compound & space group & case & method & IP [eV] \\
\hline
lanthanum yttrium tantalum oxide LaY$_2$TaO$_7$ & Cmcm & (001) slab, outermost layer 2 O, subsurface LaTa, from the bulk band edges & HSE06 & 6.44 \\
(011) NaGe$_3$P$_3$ surface & Pmc2$_1$ & outermost layer Na, subsurface P, from the bulk band edges & r2SCAN & 4.62 \\